| Crystal | Symmetry | System | Functional | Largest Nb–ligand distance in the first coordination shell [angstrom] | Perpendicular strain ε⊥ along the (001) normal [%] |
|---|---|---|---|---|---|
| TaNbO₅ (tantalum niobium oxide) | Pm, No. 6 | biaxial ε∥ = -1.6%, (001) plane | DFT-PBEsol | 2.257 | 1.046 |